DFT results

## TaNbC<sub>2</sub> (P-6, hexagonal)
GGA-PBE results
density of electronic states g(E) within roughly 0.4 eV on either side of the Fermi level: 0.558 states/eV per atom

## PtCoSi<sub>2</sub> (Pmc2<sub>1</sub>, orthorhombic), uniaxially strained by +1.2% along [100]
DFT-LDA results
V/N: 12.9 Å3/atom